Simulation summary

Within LAK on r²SCAN geometries, an O atom (bonded to 2 In and 1 Ga at 1.81 to 2.17 Å) in amorphous InGaZnO4 of low density (5.53 g/cm³) (defect-free, quenched sample 6) (remark: such values missed their lab check; a learned potential made the glass) is found to have a NQCC C_Q for ¹⁷O of 4.53 MHz.